DFT results

We ran PBEsol on Au1 Ca1 Ir1 (Imma) and found that its frequency of the lowest Γ-point optical mode (negative values denote imaginary frequencies) is 60.85 cm-1.

When Al3P2As (P3m1) is calculated with PBEsol, the a-axis lattice constant is 3.915 Å, the c-axis lattice parameter is 9.589 Å, the ρ is 2.842 g/cm3 and the mean NN distance is 2.381 Å.

We ran PET-OMat-S (machine-learned potential) on InSbO3 (R3m) (remark: without LO-TO splitting) and found that its ω_max(Γ) is 651 cm-1.

We ran r2SCAN on Hg2 Mg1 Mn2 Te5 (Imm2) (remark: not the ground state) and found that its directionally averaged hole effective mass (harmonic mean) is 0.257 m₀ and its largest single-site spin moment (m_max) is 4.567 μ_B.

When Pd2 Y1 Zn1 (P4/mmm) is calculated with HSE06, the frequency of the lowest Γ-point optical mode (negative values denote imaginary frequencies) is 100.9 cm-1.

We ran LDA on In3NAs2 (P3m1) (-1% biaxial strain in the (10-10) plane) and found that its average DOS within approximately ±0.2 eV of the Fermi level is 0.125 states/eV per atom, its energy relative to the unstrained structure is 1.649 meV/atom and its ⟨σ_∥⟩ (tension positive) is -1.162 GPa.

When Mg2BeHgZn2Te6 (C2) (+6.75% shear strain between [100] and [010]) is calculated with r2SCAN, the calculated lowest direct bandgap is 1.425 eV.

We ran PBEsol on Fr1 Se2 Y1 (R-3m) (uniaxially strained by -1.6% along [11-20]) and found that its frequency of the lowest Γ-point optical mode (negative values denote imaginary frequencies) is 48.36 cm-1.